DFT results

With LDA, we obtain for TiMoSeTe3 (space group P3m1) (remark: doubtful) an elastic stiffness constant C11 of 106.9 GPa, an elastic stiffness constant C12 of 60.63 GPa, an elastic stiffness constant C13 of 16.81 GPa, an elastic stiffness constant C33 of 54.57 GPa and an elastic stiffness constant C44 of -0.40 GPa. With PBE, we obtain for PdNi (space group P-6m2) an elastic stiffness constant C11 of 236.9 GPa, an elastic stiffness constant C12 of 137.8 GPa, an elastic stiffness constant C13 of 130.1 GPa, an elastic stiffness constant C33 of 271.2 GPa, an elastic stiffness constant C44 of 44.77 GPa and a Poisson's ratio (Hill) of 0.366. With MACE-MPA-0 (machine-learned potential), we obtain for IrPtO4 (space group P-421m) an elastic stiffness constant C11 of 201.2 GPa, an elastic stiffness constant C12 of 232.8 GPa, an elastic stiffness constant C13 of 155.5 GPa, an elastic stiffness constant C33 of 452.6 GPa and an elastic stiffness constant C44 of 77.62 GPa. Calculations on fcc Cd with MACE-MPA-0 (machine-learned potential) yield an elastic stiffness constant C11 of 49.30 GPa, an elastic stiffness constant C12 of 26.03 GPa and an elastic stiffness constant C44 of -6.27 GPa. With SevenNet-0 (machine-learned potential), we obtain for KLiTaNbO6 (space group R3) an elastic stiffness constant C11 of 107.6 GPa, an elastic stiffness constant C12 of 39.73 GPa, an elastic stiffness constant C13 of 22.12 GPa, an elastic stiffness constant C33 of 164.0 GPa, an elastic stiffness constant C44 of -122.5 GPa and a maximum zone-centre vibrational frequency of the computational cell of 898.8 cm^-1.